First-principles data

a-SiO₂ with an OH site density of 4.1 sites/nm², MoO2Cl2 adsorbed on a full inhibitor layer of acetic acid (bound by AcOH + OH* → C2H3O2* + H2O; 3.4 per nm²), A = 1.45 nm² per cell
functional: ωB97M-V//r2SCAN+rVV10
remark: not checked against measurements; one patch of a glass that a learned potential made; the slab has a lower form
molecular adsorption energy (negative if bound): -0.81 eV

a-Al₂O₃ with an OH site density of 7.2 sites/nm², HfCl4 adsorbed on a full inhibitor layer of aniline (bound by aniline + OH* → C6H6N* + H2O; 4.5 per nm²), A = 1.11 nm² per cell
functional: HSE06-D3(BJ)//r2SCAN+rVV10
remark: not checked against measurements; one patch of a glass that a learned potential made; the slab has a lower form
molecular adsorption energy (negative if bound): -0.44 eV

clean (0001) facet of Ru, bis(cyclopentadienyl)ruthenium adsorbed on a full inhibitor layer of (dimethylamino)trimethylsilane (bound by SiMe3(NMe2) → SiC5H14N* + ½ H2; 1.9 per nm²), A = 1.57 nm² per cell
functional: rev-vdW-DF2//r2SCAN+rVV10
remark: not checked against measurements
molecular adsorption energy (negative if bound): -0.48 eV

bare W(110), tetrakis(dimethylamido)zirconium adsorbed on a full inhibitor layer of acetylacetone (enol) (bound by Hacac → C5H7O2* + ½ H2; 2.7 per nm²), less one molecule per cell,, 1.48 nm² cell
functional: optB88-vdW//r2SCAN+rVV10
remark: not checked against measurements
molecular adsorption energy (negative if bound): -0.82 eV